scandium indium aluminum nitride ScInAlN3 (space group P3m1), P3m1 chemical order, 25% hetero-pairs by DFT-r2SCAN => CBM effective mass 0.68 m0